First-principles data

Ge₆SnSe₈, 2D sheet by HISS => conduction band minimum below the vacuum level 4.66 eV
MgBiS₂Br, (100)-oriented film, about 13 Å thick (on the ordered crystal's own axes) by PBEsol => conduction band minimum below the vacuum level 3.98 eV
silver zinc phosphate (I4̄, #82), (100) surface, 10.2 Å film by PBEsol => conduction band minimum below the vacuum level 4.93 eV
GaAlNP (Pmc21), (110) surface, 15.2 Å film by LDA => conduction band minimum below the vacuum level 4.44 eV
CaBi₂O₄ (R3̄m, #166), 2D sheet, 2 layers by LDA => conduction band minimum below the vacuum level 2.35 eV
scheelite scandium orthovanadate, (001) surface, 7.9 Å film by r²SCAN => conduction band minimum below the vacuum level 5.38 eV
Cs₂MgI₄ (I4/mmm, #139), (100) surface, 14.5 Å film by TASK => conduction band minimum below the vacuum level 1.00 eV
thallous fluoride, (010)-oriented film, about 9 Å thick, with In for the outermost Tl by rMGGAC => conduction band minimum below the vacuum level 3.13 eV